Compound  Symmetry  Case  Theory  Result
paramontroseite vanadium dioxide  -  (100) facet, 18.5 Å film  DFT-r2SCAN  mean nearest-neighbour distance 1.829 angstrom; height difference between the highest and lowest nuclei in the film 18.07 angstrom; minimum nearest-neighbour distance 1.744 angstrom
NbMoSe$_2$Te$_2$  Cm  nanosheet, 2 layers  r2SCAN+D3(BJ)  mean nearest-neighbour distance 2.611 angstrom; z$_{max}$ − z$_{min}$ of the atomic positions 10.14 angstrom; average layer spacing d$_{avg}$ 6.612 angstrom
Cs2NiPo2  Immm  (010) surface, 4.2 Å film  DFT-r2SCAN  mean nearest-neighbour distance 3.025 angstrom; height difference between the highest and lowest nuclei in the film 3.566 angstrom; minimum nearest-neighbour distance 2.683 angstrom
La$_4$YGa$_5$  P4/mmm  (101) facet, 3.6 Å film  DFT-r2SCAN  mean nearest-neighbour distance 2.954 angstrom; height difference between the highest and lowest nuclei in the film 4.034 angstrom; minimum nearest-neighbour distance 2.852 angstrom
SbAlTe$_3$  P2$_1$/m  (010) facet, 6.1 Å film  DFT-r2SCAN  mean nearest-neighbour distance 2.653 angstrom; height difference between the highest and lowest nuclei in the film 5.543 angstrom; minimum nearest-neighbour distance 2.520 angstrom
Rh$_2$Au$_3$Zn$_4$  P-3m1  (10-10) facet, 11.1 Å film  DFT-r2SCAN  mean nearest-neighbour distance 2.556 angstrom; height difference between the highest and lowest nuclei in the film 9.976 angstrom; minimum nearest-neighbour distance 2.452 angstrom
Sb2SSe2  R3m  sheet, 2 layers  HSE06+D3  mean nearest-neighbour distance 2.763 angstrom; z$_{max}$ − z$_{min}$ of the atomic positions 16.38 angstrom; average layer spacing d$_{avg}$ 9.666 angstrom
Zr$_2$NbIn  P4/mmm  (110) facet, 9.9 Å film  DFT-r2SCAN  mean nearest-neighbour distance 2.923 angstrom; height difference between the highest and lowest nuclei in the film 7.797 angstrom; minimum nearest-neighbour distance 2.822 angstrom